| Crystal | Space group | System | Method | Remark | Result |
|---|---|---|---|---|---|
| monoclinic ZnFeAsCl | Cm | +2.4% biaxial strain in the (001) plane | PBE+D3(BJ) | doubtful | near-Fermi-level density of states (DOS, window half-width ≈ 0.4 eV) 0.733 states/eV per atom |
| hexagonal HfMg4Ca | P-6m2 | - | GGA-PBE | - | near-Fermi-level density of states (DOS, window half-width ≈ 0.4 eV) 0.962 states/eV per atom |
| trigonal ordered NbSe0.75Te1.25 | P3m1 | - | GGA-PBE | doubtful | near-Fermi-level density of states (DOS, window half-width ≈ 0.4 eV) 0.786 states/eV per atom |
| orthorhombic AgNi2MgGe2 | Pmn2_1 | - | PW91 | - | near-Fermi-level density of states (DOS, window half-width ≈ 0.4 eV) 0.405 states/eV per atom |
| monoclinic Co3RuSi8 | C2/m | - | r2SCAN+rVV10 | - | near-Fermi-level density of states (DOS, window half-width ≈ 0.4 eV) 0.375 states/eV per atom |
| Ge3C2S2 | P3 | +1% biaxial strain in the (0001) plane | GGA-PBEsol | - | near-Fermi-level density of states (DOS, window half-width ≈ 0.4 eV) 0.192 states/eV per atom; strain energy 0.264 meV per atom; average of the two in-plane principal stresses (tension taken as positive) 0.554 GPa |
| monoclinic Al8C3Ge3 | C2/m | on the lattice of Al8C3Si3 | GGA-PBEsol | - | near-Fermi-level density of states (DOS, window half-width ≈ 0.4 eV) 0.221 states/eV per atom |
| Hf2ZrNbO8 | Pmm2 | +1% uniaxial strain along [100] | GGA-PBEsol | doubtful | near-Fermi-level density of states (DOS, window half-width ≈ 0.4 eV) 0.255 states/eV per atom |